Calculated properties

Task: estimate the r2SCAN on HSE06 geometries result for the point defect Cu(Al) in corundum (Al2O3) (q = +1, S = 1/2, approximately C1 symmetry).
Answer: net unpaired spin on all aluminum atoms combined 0.00 electrons, net unpaired spin on all copper atoms combined 0.48 electrons and net unpaired spin on all oxygen atoms combined 0.52 electrons

Task: estimate the r2SCAN+rVV10 result for tetragonal (P42/nmc) Hf0.5Zr0.5O2 with Bi on 12.5% of the cation sites and compensating vacancies on 3.12% of the O sites (stress-free, one quasi-random Hf14Zr14Bi4O62 cell) (remark: the tetragonal cell is distorted, and is tetragonal only on average).
Answer: volume per cation 34.25 Å3

Task: estimate the r2SCAN+rVV10 result for the reaction MoO2Cl2 → MoO2Cl* + Cl* at a full inhibitor layer of bis(dimethylamino)dimethylsilane (bound by SiMe2(NMe2)2 → SiC4H12N* + C2H6N*; 1.1 per nm²), less one molecule per cell, on clean TiN(100) surface (supercell area of 1.78 nm²) (remark: its electronic state is in doubt).
Answer: reacting Mo-Cl distance at the transition state 3.91 Å and reacting Cl-Ti distance at the transition state 2.66 Å

Q: What does transition-state theory on optB88-vdW//r2SCAN+rVV10 give for the reaction [C5H13O2Si]* + Mo(CO)6 → [C5H13O2Si]Mo(CO)5* + CO at a full inhibitor layer of trimethoxy(propyl)silane (bound by Si(nPr)(OMe)3 + H* → SiC5H13O2* + CH4O; 2.8 per nm²), less one molecule per cell, on a-SiO2 with a surface OH coverage of 4.1 per nm² (at a gas pressure of 10 Pa, in a 1.45 nm² simulation cell) (remark: not checked against measurements; one patch of a glass that a learned potential made; the slab has a lower form; with estimated vibrations)?
A: The base-10 logarithm of the per-site net rate in s⁻¹ at 150 °C, assuming no competing reactions is -9.7, the base-10 logarithm of the per-site net rate in s⁻¹ at 250 °C, assuming no competing reactions is -8.0 and the base-10 logarithm of the per-site net rate in s⁻¹ at 350 °C, assuming no competing reactions is -6.9.

Q: What does transition-state theory with Eckart tunneling on ωB97M-V//ωB97X-D3(BJ) give for the gas-phase silylation WOCl4 + SiHCl3 → WO(SiCl3)Cl3 + HCl (remark: not checked against measurements)?
A: The log10(k_∞/cm³ molecule⁻¹ s⁻¹) at 100 °C is -37.4, the log10(k_∞/cm³ molecule⁻¹ s⁻¹) at 200 °C is -32.7, the log10(k_∞/cm³ molecule⁻¹ s⁻¹) at 300 °C is -29.6 and the log10(k_∞/cm³ molecule⁻¹ s⁻¹) at 400 °C is -27.4.

Task: estimate the rev-vdW-DF2//r2SCAN+rVV10 result for N2H4(ads) on a-HfO2, OH site density 6.7 /nm² (adsorbed as the whole molecule, 0.84 per square nanometre) (remark: not checked against measurements; one small patch, and a learned potential made the glass).
Answer: ΔE_ads (negative means binding) -1.28 eV

Q: What does HSE06 on r2SCAN geometries give for an O atom (bonded to 3 In and 1 Zn; 2.99 Å from the defect) at interstitial H (charge +1; as a hydroxyl; nearest metals Zn at 2.3 Å, Zn at 2.6 Å, In at 2.6 Å, In at 2.6 Å and Ga at 2.8 Å) in amorphous InGaZnO_x (In/Ga/Zn molar ratio 5/1/3) (remark: such values missed their lab check; a learned potential made the glass; the sign means little, as η is near 1)?
A: The ¹⁷O NMR quadrupolar coupling parameter C_Q is 1.74 MHz.

Q: What does r2SCAN ΔSCF give for a Zn atom (with a share of the trapped electrons; neighbours O at 1.97, 2.01 and 2.14 Å; nearest metal Ga at 2.49 Å; 1.62 Å from the defect) at an O vacancy holding one H (charge -1; as H on metal; the missing O was bonded to 2 Ga and 1 Zn; nearest metals Ga at 1.6 Å, Zn at 1.6 Å, Ga at 1.9 Å, Zn at 3.6 Å and Ga at 3.8 Å) in amorphous InGaZnO4 (remark: not checked against measurements; a learned potential made the glass; metals trap two of the electrons, and in HSE06 such forms are almost never as stable as charge +1; includes a lasting rearrangement of the glass; without the cell's charged background, about 0.2 eV higher per unit of positive charge)?
A: The ΔBE(Zn 2p) relative to the Zn mean in the defect-free film is 0.02 eV.

Q: What does r2SCAN meta-GGA give for Si at the (10-12)[1-210] symmetric tilt grain boundary in hcp Ru (one solute atom per 0.69 nm²) (remark: not checked against measurements)?
A: The FS segregation energy with the solute staying at the site exposed by cleavage, substitutional site in bulk Ru as zero (negative = bound) is -1.02 eV.

Task: estimate the r2SCAN+rVV10//rev-vdW-DF2 result for CH3CCCCH3 adsorbed on Co/Si-terminated CoSi2(110) (remark: the same calculation in rev-vdW-DF2 missed its lab check).
Answer: formation energy (reference species: CH4(g), H2(g)) 5.41 eV

Q: What does r2SCAN ΔSCF on r2SCAN+rVV10 geometries give for a surface Mo atom (bonded to H and 10 Mo, and to N of the adsorbate; 0.1 Å above the adsorbate-free surface's top heavy atom) beside the adsorbed product of the step NH3 → NH2* + H* (NH3 dissociates at a bond to H) on clean Mo(110) (adsorbed at a surface density of 0.89 × 10¹⁴ per cm²) (remark: the product may have lower forms)?
A: The Mo 3d5/2 XPS peak position on a Fermi-referenced binding-energy scale calibrated with one measured line is 227.90 eV, the Mo 3d5/2 BE shift from the substrate signal is 0.00 eV, the initial-state contribution to the Mo 3d5/2 core-level shift relative to the substrate peak is 0.13 eV and the Mo 3d5/2 final-state shift vs. the substrate line is -0.13 eV.

Q: What does LAK on r2SCAN geometries give for a Ga atom (neighbours O at 1.83 and 1.85 Å; H at 1.58 Å; nearest metal In at 3.11 Å; 1.58 Å from the defect) at an O vacancy holding one H (charge 0; as H on metal; the missing O was bonded to 3 Ga; nearest metals Ga at 1.8 Å, Ga at 2.1 Å, Ga at 2.3 Å, Ga at 3.2 Å and Ga at 3.3 Å) in amorphous In-Ga oxide (In:Ga = 1:5) (remark: a learned potential made the glass; it may ionize in a larger cell; this form is never the stable one in HSE06)?
A: The s contribution to the local spin moment in the PAW sphere is 0.039 electrons, the p-orbital spin population in the atom's PAW sphere is 0.068 electrons and the n_d↑ − n_d↓ in the atom's PAW sphere is 0.011 electrons.